Calculated properties

## Lu2Ge2O7 (space group C2/m)
r2SCAN results
average nearest-neighbor distance at the 4-coordinate Ge site: 1.748 Å

## ZnGeAsSb (space group Cc)
r2SCAN results
average nearest-neighbor distance at the 4-coordinate Ge site: 2.553 Å

## Ge6S2Te3Se (space group Cm)
PBEsol results
average nearest-neighbor distance at the 4-coordinate Ge site: 2.772 Å